Compound	Space group	System	Functional	Result	measured
KScZr<sub>2</sub>O<sub>6</sub>	#38	-	PBE	theoretical density 4.172 g cm⁻³; average nearest-neighbour interatomic distance 2.100 Å; length of lattice vector a 8.265 Å; lattice constant b 5.750 Å; unit-cell parameter c 6.071 Å; avg. NN distance at the Zr site (6 neighbors) 2.114 Å	-
MgZrTa<sub>2</sub>O<sub>8</sub>	#8	-	PBE	theoretical density 6.445 g cm⁻³; average nearest-neighbour interatomic distance 1.954 Å; length of lattice vector a 15.92 Å; lattice constant b 3.736 Å; unit-cell parameter c 5.251 Å; β (conventional cell) 92.47 °	-
ZrCu	#129	-	PBEsol	theoretical density 7.616 g cm⁻³; average nearest-neighbour interatomic distance 2.683 Å; length of lattice vector a 3.259 Å; unit-cell parameter c 6.356 Å; avg. NN distance at the Cu site (14 neighbors) 2.923 Å	ZrCu (amorphous): density 7.3 g/cm³ (melt-spun metallic glass ribbon)
MgPbZrHfO<sub>6</sub>	#82	-	PBEsol	theoretical density 7.781 g cm⁻³; average nearest-neighbour interatomic distance 2.145 Å; length of lattice vector a 5.572 Å; unit-cell parameter c 8.212 Å; avg. NN distance at the Mg site (8 neighbors) 2.495 Å	-
BaCaHf<sub>2</sub>O<sub>6</sub>	#123	-	PBE	theoretical density 7.262 g cm⁻³; average nearest-neighbour interatomic distance 2.250 Å; length of lattice vector a 5.888 Å; unit-cell parameter c 4.158 Å; avg. NN distance at the Ba site (12 neighbors) 2.960 Å	-
Pb<sub>2</sub>Al<sub>3</sub>	#71	-	PBEsol	theoretical density 7.302 g cm⁻³; average nearest-neighbour interatomic distance 2.891 Å; length of lattice vector a 3.301 Å; lattice constant b 3.775 Å; unit-cell parameter c 18.08 Å; avg. NN distance at the Pb site (12 neighbors) 3.385 Å	-
rock-salt SiC	-	-	PBEsol	theoretical density 4.062 g cm⁻³; average nearest-neighbour interatomic distance 2.016 Å; length of lattice vector a 4.032 Å; d<sub>min</sub>(Si–any atom) 2.016 Å	SiC (phase not stated): density 3.18 g/cm³ (ceramic, sintered)
wurtzite AlSb	#186	-	PBE	theoretical density 4.104 g cm⁻³; average nearest-neighbour interatomic distance 2.691 Å; length of lattice vector a 4.387 Å; unit-cell parameter c 7.222 Å; avg. NN distance at the Sb site (4 neighbors) 2.694 Å	AlSb (cubic, F-43m): density 4.26 g/cm³ (298 K)
GaSc<sub>3</sub>O<sub>6</sub>	#146	-	PBE	theoretical density 4.343 g cm⁻³; average nearest-neighbour interatomic distance 2.029 Å; length of lattice vector a 5.297 Å; unit-cell parameter c 14.19 Å; avg. NN distance at the Sc site (6 neighbors) 2.141 Å	-
ordered In<sub>0.5</sub>Ga<sub>0.5</sub>Te	#160	-	PBE+D3(BJ)	theoretical density 5.625 g cm⁻³; average nearest-neighbour interatomic distance 2.697 Å; length of lattice vector a 4.197 Å; unit-cell parameter c 25.54 Å; avg. NN distance at the Te site (3 neighbors) 2.775 Å	-
Pb<sub>3</sub>SnTi<sub>2</sub>O<sub>9</sub>	#25	-	PBEsol	theoretical density 8.370 g cm⁻³; average nearest-neighbour interatomic distance 2.029 Å; length of lattice vector a 3.957 Å; lattice constant b 11.79 Å; unit-cell parameter c 4.167 Å; avg. NN distance at the Sn site (6 neighbors) 2.051 Å	-
MgCuPCl	I-4m2	-	PBE	theoretical density 3.396 g cm⁻³; average nearest-neighbour interatomic distance 2.498 Å; length of lattice vector a 4.942 Å; unit-cell parameter c 12.36 Å; avg. NN distance at the P site (2 neighbors) 2.495 Å	-
Co<sub>2</sub>Pd<sub>2</sub>GeSi<sub>3</sub>	#6	-	PBEsol	theoretical density 7.672 g cm⁻³; average nearest-neighbour interatomic distance 2.320 Å; length of lattice vector a 5.373 Å; lattice constant b 3.267 Å; unit-cell parameter c 6.011 Å; β (conventional cell) 90.11 °	-
SnSiGe2	P3m1	P3m1 order with 33% unlike pairs	PBE	theoretical density 4.698 g cm⁻³; average nearest-neighbour interatomic distance 2.501 Å; length of lattice vector a 4.178 Å; unit-cell parameter c 20.49 Å	-
Sr<sub>2</sub>ZrTiO<sub>6</sub>	#87	-	PBE	theoretical density 5.178 g cm⁻³; average nearest-neighbour interatomic distance 2.122 Å; length of lattice vector a 5.681 Å; unit-cell parameter c 8.154 Å; avg. NN distance at the Ti site (6 neighbors) 1.981 Å	-
PtSnTa<sub>2</sub>Se<sub>8</sub>	#156	-	rev-vdW-DF2	theoretical density 7.828 g cm⁻³; average nearest-neighbour interatomic distance 2.618 Å; length of lattice vector a 3.645 Å; unit-cell parameter c 24.11 Å; avg. NN distance at the Ta site (6 neighbors) 2.637 Å	-
ScZnTl	#194	-	PBEsol	theoretical density 8.845 g cm⁻³; average nearest-neighbour interatomic distance 2.793 Å; length of lattice vector a 4.568 Å; unit-cell parameter c 6.538 Å; avg. NN distance at the Sc site (12 neighbors) 3.103 Å	-
Gd<sub>2</sub>Au<sub>2</sub>GaAs	#187	-	PBEsol	theoretical density 11.18 g cm⁻³; average nearest-neighbour interatomic distance 2.737 Å; length of lattice vector a 4.404 Å; unit-cell parameter c 7.542 Å; avg. NN distance at the As site (3 neighbors) 2.543 Å	-
Cu<sub>4</sub>InBi	#216	-	PBEsol	theoretical density 10.19 g cm⁻³; average nearest-neighbour interatomic distance 2.692 Å; length of lattice vector a 7.223 Å; Cu-site bond distance averaged over the first neighbor shell 2.742 Å	-
InGaPSb	#25	-	PBEsol	theoretical density 5.216 g cm⁻³; average nearest-neighbour interatomic distance 2.519 Å; length of lattice vector a 4.186 Å; lattice constant b 4.251 Å; unit-cell parameter c 6.035 Å; avg. NN distance at the P site (4 neighbors) 2.507 Å	-
Hg<sub>3</sub>SeTe<sub>2</sub>	#156	-	PBEsol	theoretical density 7.917 g cm⁻³; average nearest-neighbour interatomic distance 2.740 Å; length of lattice vector a 4.526 Å; unit-cell parameter c 11.07 Å; avg. NN distance at the Hg site (4 neighbors) 2.771 Å	-
ordered Ge<sub>0.5</sub>Si<sub>0.5</sub>C	#122	-	PBE	theoretical density 4.574 g cm⁻³; average nearest-neighbour interatomic distance 1.922 Å; length of lattice vector a 4.492 Å; unit-cell parameter c 8.977 Å; avg. NN distance at the Ge site (4 neighbors) 1.994 Å	-
TaVSe<sub>5</sub>	#6	-	LDA	theoretical density 6.074 g cm⁻³; average nearest-neighbour interatomic distance 2.383 Å; length of lattice vector a 6.259 Å; lattice constant b 3.701 Å; unit-cell parameter c 7.494 Å; β (conventional cell) 99.22 °	-
Na<sub>2</sub>BeSiO<sub>4</sub>	#7	-	PBEsol	theoretical density 2.835 g cm⁻³; average nearest-neighbour interatomic distance 1.807 Å; length of lattice vector a 4.971 Å; lattice constant b 5.042 Å; unit-cell parameter c 8.476 Å; β (conventional cell) 125.8 °	-
ScAl2N3	Cmc21	-	PBE	theoretical density 3.321 g cm⁻³; average nearest-neighbour interatomic distance 1.935 Å; length of lattice vector a 9.880 Å; lattice constant b 5.682 Å; unit-cell parameter c 5.021 Å; avg. NN distance at the Sc site (4 neighbors) 2.127 Å	-
Nb3Co	Pm-3n	-	PBEsol	theoretical density 8.902 g cm⁻³; average nearest-neighbour interatomic distance 2.580 Å; length of lattice vector a 5.013 Å; avg. NN distance at the Co site (12 neighbors) 2.802 Å	-
TiP-type HfP	#194	-	PBEsol	theoretical density 9.930 g cm⁻³; average nearest-neighbour interatomic distance 2.567 Å; length of lattice vector a 3.627 Å; unit-cell parameter c 12.30 Å; avg. NN distance at the Hf site (6 neighbors) 2.599 Å	density 9.78 g/cm³ (X-ray), a = 3.65 Å (hexagonal)
RuCoPtSi<sub>6</sub>	#107	-	PBEsol	theoretical density 6.736 g cm⁻³; average nearest-neighbour interatomic distance 2.364 Å; length of lattice vector a 3.830 Å; unit-cell parameter c 17.60 Å; avg. NN distance at the Pt site (8 neighbors) 2.494 Å	-
LaTaO4	P-4m2	-	LDA	theoretical density 8.873 g cm⁻³; average nearest-neighbour interatomic distance 2.145 Å; length of lattice vector a 3.570 Å; unit-cell parameter c 5.637 Å; avg. NN distance at the La site (4 neighbors) 2.276 Å	-
Fe<sub>2</sub>Pt<sub>2</sub>Pd<sub>3</sub>	#139	-	PBE	theoretical density 13.37 g cm⁻³; average nearest-neighbour interatomic distance 2.669 Å; length of lattice vector a 2.768 Å; unit-cell parameter c 26.61 Å; avg. NN distance at the Pd site (12 neighbors) 2.801 Å	-
TiRuNiAl	#99	-	PBEsol	theoretical density 7.415 g cm⁻³; average nearest-neighbour interatomic distance 2.554 Å; length of lattice vector a 3.038 Å; unit-cell parameter c 5.693 Å; avg. NN distance at the Ru site (8 neighbors) 2.590 Å	-
Au<sub>2</sub>PbSnO<sub>4</sub>	#164	at 10 GPa	PBE	theoretical density 10.29 g cm⁻³; ΔV/V<sub>0</sub> -10.63 %	-